Computed values

- in-plane migration of the substitutional Si plus Ni-site vacancy pair along the Σ3 (111)[1-10] symmetric tilt boundary of NiAl with the CsCl structure: r2SCAN meta-GGA (remark: not checked against measurements; a path might leave an antisite behind; the defect's lowest form includes an antisite, and might come apart; a lower path may exist) migration barrier along the easiest direction, referenced to bulk -0.30 eV, migration barrier in the easiest direction minus the bulk's, plus the segregation energy -1.59 eV
- diffusion of the pair of substitutional Si and a vacancy on Ni sites along the coincidence interface of NiAl(110) with Si-terminated 3C-SiC(111), periodic interface cell with 10:14 surface cells, 10.9° between the lattices, SiC strain 1.4% × -0.6%: RPBE (remark: the same calculation in r2SCAN missed its lab check; an idealized interface; a path might leave an antisite behind; the defect's lowest form includes an antisite, and might come apart) migration barrier along the easiest direction, referenced to bulk 0.74 eV, migration barrier in the easiest direction minus the bulk's, plus the segregation energy -0.39 eV